First-principles data

| formula | symmetry | method | shear modulus [GPa] | Young's modulus [GPa] |
|---|---|---|---|---|
| nickeline (nickel arsenide) | - | r2SCAN | 58 | 153 |
| B₂Ir₇La₃ | R3̄m | r2SCAN | 77 | 205 |
| GeIrMn | Pnma | r2SCAN | 59 | 156 |
| AlMoO4 | P-421m | r²SCAN+U | 132.3 | 335 |
| AlKPt₂ | P6₃/mmc | r2SCAN | 17 | 45 |
| LaS₃Th | R3c | r²SCAN+rVV10 | 14 | 39 |
| LiVO3 | R3c | r2SCAN | 46 | 121 |
| K4Li3As7Te7O42 | P312 | r²SCAN+rVV10 | 40 | 102 |